CsBiHgSe3 [Cmcm, orthorhombic] by r2SCAN+rVV10 → magnetic moment per atom 0.00 μ_B/atom
NaCdTa2S4 [R-3m] by r2SCAN → magnetic moment per atom 0.00 μ_B/atom
Cs2LiRhF6 [P-3m1, trigonal] by r2SCAN+rVV10 → magnetic moment per atom 0.00 μ_B/atom
ThSb [Fm-3m, cubic] by r2SCAN+rVV10 → magnetic moment per atom 0.00 μ_B/atom
Cr2Se2IBr [Pmmm, orthorhombic] by r2SCAN+rVV10 → magnetic moment per atom 1.00 μ_B/atom
Sc3SnC [Pm-3m] by PBE → magnetic moment per atom 0.00 μ_B/atom
SrCO3 [Ama2, orthorhombic] by r2SCAN → magnetic moment per atom 0.00 μ_B/atom
CsK2As7P4 [P2_1/c, monoclinic] by r2SCAN+rVV10 → magnetic moment per atom 0.00 μ_B/atom
PbBiO [P2_1/m, monoclinic] by rev-vdW-DF2 → magnetic moment per atom 0.00 μ_B/atom
(HF)(NF3) [P2_1, monoclinic] by r2SCAN+rVV10 → magnetic moment per atom 0.00 μ_B/atom
HfZrTc [Cmcm, orthorhombic] by r2SCAN → magnetic moment per atom 0.00 μ_B/atom
ZrPO3N [Ima2] by r2SCAN+rVV10 → magnetic moment per atom 0.00 μ_B/atom
Hf3Mo2ReGe3 [Amm2] by r2SCAN (remark: the magnetic order is undecided) → magnetic moment per atom 0.08 μ_B/atom
La2Au6Si3 [P-62m, hexagonal] by r2SCAN → magnetic moment per atom 0.00 μ_B/atom
MoPoO4(TeO3) [P3m1] by r2SCAN+D4 → magnetic moment per atom 0.00 μ_B/atom
HfMoGe [P-62m] by r2SCAN → magnetic moment per atom 0.24 μ_B/atom
AcGeBi [Cmcm, orthorhombic] by r2SCAN+rVV10 → magnetic moment per atom 0.00 μ_B/atom
Li2InBi [Fm-3m] by r2SCAN+rVV10 → magnetic moment per atom 0.00 μ_B/atom
BaMo2As2 [Cm, monoclinic] by r2SCAN+rVV10 → magnetic moment per atom 0.00 μ_B/atom
LuSBr [R-3m, rhombohedral] by r2SCAN → magnetic moment per atom 0.00 μ_B/atom
In2TeBr [R-3m, rhombohedral] by r2SCAN → magnetic moment per atom 0.00 μ_B/atom
Nb3SeI7 [P3m1, trigonal] by r2SCAN+D4 → magnetic moment per atom 0.00 μ_B/atom
Y2O2IBr [R3m, rhombohedral] by r2SCAN+rVV10 → magnetic moment per atom 0.00 μ_B/atom
Sc3B2 [P-6m2, hexagonal] by r2SCAN (remark: the magnetic order is undecided) → magnetic moment per atom 0.22 μ_B/atom
rhombohedral YOF [R-3m, rhombohedral] by HSE06 → magnetic moment per atom 0.00 μ_B/atom
ZnF2 [C2/m, monoclinic] by r2SCAN → magnetic moment per atom 0.00 μ_B/atom
BaAlSi [P-6m2, hexagonal] by r2SCAN+rVV10 → magnetic moment per atom 0.00 μ_B/atom
AgSn3P4 [Pm-3m, cubic] by PBEsol → magnetic moment per atom 0.00 μ_B/atom
CaZn2 [Imma] by r2SCAN+rVV10 → magnetic moment per atom 0.00 μ_B/atom
Pd2CdZn [P4/mmm] by PBEsol → magnetic moment per atom 0.00 μ_B/atom
PbGe4Se5 [R3m] by r2SCAN+rVV10 → magnetic moment per atom 0.00 μ_B/atom
Ti2AlN MAX phase by r2SCAN → magnetic moment per atom 0.00 μ_B/atom